Computed values

## amorphous InGaZnO4 generated with a cooling rate of 3 K/ps, mean spectrum of 8 random O atoms, defect-free quenched configuration #4, spectral broadening 1 eV, measured ZnO peak used as the energy calibration standard
r2SCAN with half a core hole results
remark: not checked against measurements; a learned potential made the glass
oxygen K-shell absorption cross-section σ at the spectrum's only peak: 0.95 Mb